{"compound": "CsFeSbCl₆", "space_group": "C2", "method": "r2SCAN+U+rVV10", "hole effective mass at 2° from the normal to the bc plane [m₀]": 1.8, "hole mass 2° off the c-axis [m₀]": 9.2, "m*h,b [m₀]": 14}
{"compound": "SrHgAl2Br8", "space_group": "R-3", "method": "r2SCAN+rVV10", "valence-band hole effective mass within the ab plane [m₀]": 6.1}
{"compound": "orthorhombic perovskite NaOsO₃", "method": "r2SCAN meta-GGA", "m*h,b [m₀]": 2.0, "hole effective mass along [001] [m₀]": 2.6, "mh* along a [m₀]": 3.0}
{"compound": "AlHCl₄", "space_group": "C2/c", "method": "r2SCAN+rVV10", "hole effective mass at 11° from the normal to the bc plane [m₀]": 2.5, "hole mass 11° off the c-axis [m₀]": 4.4, "m*h,b [m₀]": 29}
{"compound": "K₂AgPS₄", "space_group": "P-1", "method": "r2SCAN+rVV10", "mh* (12° from b) [m₀]": 0.88, "hole effective mass at 22° from the normal to the bc plane [m₀]": 2.1, "mh at 2° to the (001) plane normal [m₀]": 4.5}
{"compound": "Sr₃Al₂P₄", "space_group": "Pnnm", "method": "r2SCAN+rVV10", "hole effective mass along [001] [m₀]": 0.24, "m*h,b [m₀]": 1.2, "mh* along a [m₀]": 4.7}
{"compound": "KSrGeCl₅", "space_group": "C2/c", "method": "r2SCAN+rVV10", "hole effective mass at 6° from the normal to the bc plane [m₀]": 1.1, "hole mass 6° off the c-axis [m₀]": 7.0, "m*h,b [m₀]": 11}
{"compound": "C₈H₁₁Cl₂N₃O₄", "space_group": "P-1", "method": "r2SCAN+rVV10", "m*h,b [m₀]": 3.6, "hole effective mass at 2° from the normal to the bc plane [m₀]": 49}